Calculated properties

| crystal | case | method | remark | result |
|---|---|---|---|---|
| o-phase Hf0.5Zr0.5O2 MIM stack (TiN(111) electrodes, O excess of 5.6 atoms nm⁻²) | N vacancy (1.1 Å into the electrode from the electrode's outer plane that the polarization points towards; nearest its centre are Ti at 2.0 Å, Ti at 2.0 Å and Ti at 2.0 Å) in a stack | PBEsol on r2SCAN geometries | atoms' shifts narrowly missed their lab check; one small model of the interface; the oxide has a head-to-head domain wall | defect-induced ΔEB(Ti 2p) (initial state, averaged over 3 atoms 2.0 Å from the defect center) -0.32 eV; defect-induced ΔEB(Ti 2p) (initial state, averaged over 3 atoms 2.2 Å from the defect center) -0.24 eV; O 1s ΔBE due to the defect (initial state, single atom, r = 2.9 Å from the defect centre) 0.03 eV; defect-induced N 1s XPS binding energy shift in the initial-state approximation, averaged over the 6 atoms forming the lower-valued of 2 sets located 3.0 Å from the center of the defect -0.04 eV; average initial-state N 1s BE shift due to the defect for the 3 atoms in the higher-valued of 2 groups 3.0 Å from its center 0.07 eV; O 1s ΔBE due to the defect (initial state, single atom, r = 3.0 Å from the defect centre) 0.08 eV |
| TiN(001)/a-SiO2/TiN(001) stack with 1.7 extra O atoms per nm² | interstitial H (3.2 Å into the electrode from the electrode's outer plane; nearest its centre are H at 0.0 Å, Ti at 1.7 Å and Ti at 1.8 Å) in a stack | PBEsol on r2SCAN geometries | atoms' shifts narrowly missed their lab check; one small model of the interface | Ti 2p ΔBE due to the defect (initial state, single atom, r = 1.7 Å from the defect centre) -0.03 eV; defect-induced ΔEB(Ti 2p) (initial state, averaged over 2 atoms 1.8 Å from the defect center) -0.01 eV; Ti 2p ΔBE due to the defect (initial state, single atom, r = 1.9 Å from the defect centre) 0.00 eV; defect-induced ΔEB(N 1s) (initial state, averaged over 4 atoms 2.0 Å from the defect center) -0.03 eV; N 1s ΔBE due to the defect (initial state, single atom, r = 3.4 Å from the defect centre) -0.03 eV; defect-induced ΔEB(N 1s) (initial state, averaged over 6 atoms 3.5 Å from the defect center) -0.01 eV |